Calculations on neutral antisite aluminum on the copper sublattice in C16 Al$_{2}$Cu (Al-rich limit, 24-atom supercell) with DFT (PBEsol) yield a formation energy of 0.38 eV. With r2SCAN meta-GGA, we obtain for a neutral La vacancy in La2VRh3As4 (P-4m2) (30-atom cell, from the pure elements) a formation energy of 4.68 eV. With GAM, we obtain for a neutral antimony vacancy defect (next to 4 In) in Al2 In5 P4 Sb3 (Cm, monoclinic) (42-atom host supercell, chemical potentials taken from the elemental phases) (remark: doubtful: it includes the strain energy of another functional's geometry) a formation energy of 0.74 eV. With HSE06 hybrid DFT, we obtain for a neutral W-on-Mo antisite (next to 2 Ta and 6 W) in TaW5Mo6 (Immm) (24-atom cell, from the pure elements) (remark: doubtful: it includes the strain energy of another functional's geometry) a formation energy of 0.08 eV.